Calculated properties

compound & space group & case & functional & remark & result & expt. \\
\hline
ilmenite CdSnO3 & R-3 & H substituting for O, 1 in 24 & HSE06 & - & computed largest gap near EF 2.891 eV; computed HOMO-LUMO energy gap ΔEHL 0.000 eV & undoped CdSnO3 (ilmenite, R-3): band gap 3.07 eV \\
W2MoS4Se2 & P-6m2, #187 & point defect Cr_{Mo}, site fraction 1/4 & DD-RSH-CAM & - & computed largest gap near EF 1.441 eV; computed HOMO-LUMO energy gap ΔEHL 1.441 eV & - \\
InGaAlP3 & Pm & - & DD-RSH-CAM & - & computed largest gap near EF 2.208 eV; computed HOMO-LUMO energy gap ΔEHL 2.208 eV & - \\
MgZn2Te3 & P21, #4 & - & M06-2X & - & computed largest gap near EF 4.997 eV; computed HOMO-LUMO energy gap ΔEHL 4.997 eV & - \\
Mg7CdGe4O16 & C2221, #20 & intermediate defect pair & OFR2 & - & computed largest gap near EF 2.765 eV; computed HOMO-LUMO energy gap ΔEHL 2.765 eV & - \\
Mg2SiO4 & P-3m1, #164 & point defect Mn_{Mg} (site 1 of 2), site fraction 1/12 & r²SCAN+rVV10 & - & computed largest gap near EF 3.620 eV; computed HOMO-LUMO energy gap ΔEHL 3.620 eV & undoped Mg2SiO4 (forsterite, Pnma): optical gap 7.5 eV (single crystal, onset of absorption, possibly excitonic, band gap may be higher, optical transmission) \\
Ga3AlAs2Sb2 & Amm2 & Ge substituting for As (next to 2 Al and 2 Ga), 25% Ge & HSE06 & - & computed largest gap near EF 0.427 eV; computed HOMO-LUMO energy gap ΔEHL 0.000 eV & - \\
In2Ga3Al3Sb8 & P1, #1 & neutral point defect O_{i}, cell size N_atoms = 32 & r²SCAN & - & computed largest gap near EF 0.483 eV; computed HOMO-LUMO energy gap ΔEHL 0.483 eV & - \\
UCdO4 & Cmmm, #65 & neutral point defect V_{U}, cell size N_atoms = 24 & HSE06 & doubtful: the moment doesn't fit the electron count, so bands are partly filled on this k-mesh & computed largest gap near EF 1.046 eV; computed HOMO-LUMO energy gap ΔEHL 0.000 eV; net spin magnetisation per cell 2.75 μ_B; maximum local spin moment 0.752 μ_B & - \\
SnHgS2 & P3m1, #156 & point defect Bi_{S} (site 1 of 2), site fraction 1/18 & LDA & - & computed largest gap near EF 0.384 eV; computed HOMO-LUMO energy gap ΔEHL 0.000 eV & - \\
ZrV2O7 & Pa-3, #205 & point defect Ga_{Zr}, site fraction 1/4 & HSE06 & - & computed largest gap near EF 3.659 eV; computed HOMO-LUMO energy gap ΔEHL 0.000 eV; net spin magnetisation per cell 1 μ_B; maximum local spin moment 0.117 μ_B & undoped ZrV2O7 (Pa-3): optical gap 2.05 eV (ceramic, 298 K, UV-vis absorption) \\
ZnAl2GeN4 & I-42m, #121 & - & r²SCANh & - & computed largest gap near EF 4.189 eV; computed HOMO-LUMO energy gap ΔEHL 4.189 eV & - \\